Calculated properties

formula & symmetry & system & theory & remark & result \\
\hline
VWZr₂C₄ & R3̄m, rhombohedral & - & r2SCAN & - & lattice parameter a 3.164 Å; unit-cell edge length c 31.08 Å; ρ 8.603 g/cm3; average distance from each atom to its closest neighbor 2.204 Å \\
KCuGaF₆ & C2, monoclinic & - & BEEF-vdW & - & highest spin moment of any atom 0.718 Bohr magnetons \\
Fe₅B₂Si & I4/mcm, tetragonal & +2.4% uniaxial strain along [100] & MACE-MPA-0 (machine-learned potential) & - & volume per atom 9.7 A^3/atom \\
Zr₃TiSe₈ & Cmmm, orthorhombic & -1.5% uniaxial strain along [010] & HSE06 & - & distance from Ti to its farthest first-shell neighbor 2.627 Å; average transverse strain 0.288 % \\
CaMgNi4 & F-43m & - & PBEsol & - & formation enthalpy -0.19 eV/atom \\
MgPt₄PdSb & P4/mmm, tetragonal & -1.5% biaxial strain in the (001) plane & rev-vdW-DF2 & - & DOS within ~0.2 eV of E_F 0.364 states/eV per atom \\
Cu₃Pb & Pmmn, orthorhombic & - & MS-PBEl & doubtful: it includes the strain energy of another functional's geometry & formation enthalpy 0.16 eV/atom \\
KTlZn₂P₂ & P3̄m1, trigonal & - & vdW-DF-cx & - & m_e* 0.32 mₑ \\
Co3BSn & Pm-3m & - & PBEsol & - & bulk modulus B 219 GPa \\
HfTa3V4 & Cmmm & - & r2SCAN & - & formation enthalpy 0.08 eV/atom \\
Fe6CoNi3 & P4mm & - & MEAM (force field) & - & elastic stiffness constant C44 83.83 GPa; Poisson's ratio (Hill) 0.351; aggregate compressional wave velocity V_P 5.675 km s⁻¹; transverse wave speed c_T in a polycrystalline solid 2.717 km s⁻¹; Debye temperature from elastic constants 402.5 K \\
Ga3AlN3As & Pm & - & PBEsol & - & formation enthalpy -0.47 eV/atom \\
Ti₄SnS₁₀ & C2/m, monoclinic & - & PET-OMAD-S+D3(BJ) (machine-learned potential) & without LO-TO splitting & ω_max(Γ) 383 1/cm \\
YNiAu4 & F-43m & - & LDA & - & DOS within ~0.2 eV of E_F 0.621 states/eV per atom \\
In₂Al₄As₃P₃ & P3m1, trigonal & +1.5% biaxial strain in the (0001) plane, other dimensions held & r2SCAN & - & harmonic average of the effective mass of holes over crystal directions 0.288 mₑ; E_strain 5.837 meV/atom; mean in-plane normal stress in the tension-positive convention 2.605 GPa \\
CuSn₂Te₃ & Immm, orthorhombic & +3.6% uniaxial strain along [100], other dimensions held & LDA & - & DOS within ~0.2 eV of E_F 0.452 states/eV per atom \\